Calculated properties

Q: What does PBEsol give for polar orthorhombic (Pca21) ZrO2 with Mn on 9.38% of the cation sites and compensating vacancies on 4.69% of the O sites (stress-free, one Zr29Mn3O61 SQS, monodomain, 1 = long axis, 3 = polarization direction with fluorite as the nonpolar reference) (remark: not checked against measurements; a more distorted form of the stress-free polar phase is lower)?
A: The piezo coefficient d33 is -1.2 pm/V, the piezo coefficient d31 is 1.2 pm/V, the piezo coefficient d32 is -2.8 pm/V, the piezo coefficient d15 is 2.7 pm/V, the piezo coefficient d24 is 15.0 pm/V and the substrate-clamped piezoelectric response d33,f along c is -1.88 pm/V.

Q: What does HSE06 give for Y-doped wurtzite Al0.83Sc0.17N with Y on 16.7% of cation sites (single-domain, fully relaxed Al32Sc8Y8N48 supercell, one special quasi-random structure) (remark: the same calculation in r2SCAN+rVV10 missed its lab check)?
A: The piezo coefficient d33 is 18.5 pm/V, the piezo coefficient d31 is -7.2 pm/V, the piezo coefficient d15 is -3.6 pm/V and the substrate-clamped piezoelectric response d33,f along c is 10.27 pm/V.